Crystal, Symmetry, System, Functional, Work function [eV]
eta-Zn2Mg, -, (10-12) surface, r2SCAN, 3.76
HgTi11B24, "R-3m, #166", (10-11) surface, r2SCAN, 4.47
L11 PtPd, "R-3m, #166", (01-15) surface, r2SCAN, 5.17
Mn2SmGe2, "I4/mmm, #139", (112) surface, r2SCAN, 4.15
YPt2Si, Pnma, (211) surface, r2SCAN, 4.14
PdBaP2O7, "Pnma, #62", (001) surface, r2SCAN, 6.02
RaSc2O2, I4/mmm, (001) surface, r2SCAN+rVV10, 2.16
Pd15AgSn4, P4/mmm, (115) surface, r2SCAN, 4.77
AlBa2Ge2, "C2/m, #12", (10-1) surface, r2SCAN, 1.98
CrSr3N3, "P63/m, #176", "(10-12) surface, without spin polarization", r2SCAN, 2.36
GaZn2Ba3, "C2/c, #15", (131) surface, r2SCAN, 2.67
LiSr3Pd, Pnma, (102) surface, r2SCAN, 2.61
ZrNbGe, Pnma, (001) surface, r2SCAN, 3.92
Ir2NbTi, "P4/mmm, #123", (212) surface, r2SCAN, 4.03
MoAl2, Fddd, (311) surface, r2SCAN, 4.41
Pb4Th5, "P63/mcm, #193", (0001) surface, r2SCAN, 3.44
ReSi (rhenium monosilicide), "P213, #198", (100) surface, PBEsol, 4.69
In5Co2Zr4, "P2/m, #10", (10-1) surface, r2SCAN, 4.51
Zr2Zn2In, P4/mbm, (210) surface, r2SCAN, 4.28
CoLaAsH, "P4/nmm, #129", (100) surface, r2SCAN, 3.20
InBa3N, "C2/m, #12", (010) surface, r2SCAN, 2.63
Zr3Si, "P42/n, #86", (210) surface, PBEsol, 3.71
AlZr4N2, "P63/mmc, #194", (10-11) surface, r2SCAN, 3.59
PbMgCa, "Pnma, #62", (112) surface, r2SCAN+rVV10, 3.66
AuTi3N, "Pm-3m, #221", (110) surface, PBEsol, 2.96
antiperovskite La3InN, Pm-3m, (111) surface, r2SCAN+rVV10, 3.29
Co2Y5Te2, "Cmcm, #63", (023) surface, r2SCAN, 3.09
Ti5Si3C, "P63/mcm, #193", (11-22) surface, PBEsol, 3.86
Sn2Pb2La5, "Cmce, #64", (001) surface, r2SCAN+rVV10, 2.64
Rh3Pr2Ge, "R-3m, #166", (01-12) surface, r2SCAN, 3.38
Ti3N2, "Immm, #71", (105) surface, r2SCAN, 3.11
AlInNb6, "Pm-3, #200", (312) surface, r2SCAN, 3.89